Q: What does r²SCAN give for Nb8FeSi3 (space group P422)?
A: The average energy of a set of vacancies is 2.50 eV.

Q: What does r2SCAN+rVV10 give for a CsRb3Cd4Cl12(10-1) slab (space group Pm, No. 6)?
A: The γ_surf is 0.34 J m-2.

Task: estimate the r2SCAN+rVV10 result for Ba3In2Te4 (space group P-3m1, No. 164).
Answer: density ρ 5.42 g/cm³, E_compound − E_competing phases 36 meV per atom and E_coh 3.91 eV per atom

Task: estimate the r²SCAN result for Li3Au (space group Fm-3m, No. 225).
Answer: G 10 GPa and Young's modulus 27 GPa

Q: What does r2SCAN+rVV10 give for a TeSeO4(102) slab (space group P21, No. 4)?
A: The γ_surf is 0.49 J m-2.

Q: What does r²SCAN give for NiPd2 (space group P-3m1, No. 164)?
A: The magnetic moment per atom is 0.00 μB/atom.

Task: estimate the r²SCAN result for MoSb2O8 (space group P21, No. 4).
Answer: formation enthalpy -1.61 eV per atom

Q: What does r2SCAN+rVV10 give for potassium auride (space group Pm-3m, No. 221)?
A: The density ρ is 6.84 g/cm³, the E_coh is 2.60 eV per atom and the Fermi-level density of states is 0.03 per eV per atom.

Q: What does r²SCAN give for interstitial B in SrPd4Al (space group P4/mmm, No. 123)?
A: The binding energy of an extra boron atom to the host lattice is 2.17 eV, the excess volume of the cell with one added B atom over the pristine cell is 3.9 Å3 and the B-induced change in net cell magnetic moment (one atom added) is 0.00 μB.

Q: What does r2SCAN+rVV10 give for an ordered Ga0.5Al0.5Sb(114) slab (space group P-4m2, No. 115)?
A: The ionization potential (IP) is 4.90 eV.

Task: estimate the DD-RSH-CAM, as a correction to r2SCAN result for the (11-20) surface of SrBON (space group R3c) (remark: a learned potential puts a cut that couldn't be used 0.16 J/m² lower).
Answer: EA (DD-RSH-CAM) -2.54 eV and DD-RSH-CAM ionization potential of the most stable surface 3.37 eV

Q: What does r2SCAN+rVV10 give for Li4Al4AsSe6Br (space group F-43m, No. 216)?
A: The volume per atom is 22.6 Å³/atom.

Task: estimate the G0W0 with spin-orbit coupling result for HgMo2Te4 (space group R-3m, No. 166).
Answer: calculated band gap 1.16 eV

Task: estimate the r2SCAN+rVV10 result for Na2Li2Mg2Sn6B9N9Se16 (space group P-6m2, No. 187).
Answer: formation enthalpy -1.02 eV per atom

Task: estimate the r²SCAN result for ZnAlPS (space group Cc, No. 9).
Answer: magnetic moment per atom 0.00 μB/atom

Task: estimate the r2SCAN+D4 result for the (10-11) surface of Bi4GeTe4 (space group P-3m1).
Answer: WF 4.36 eV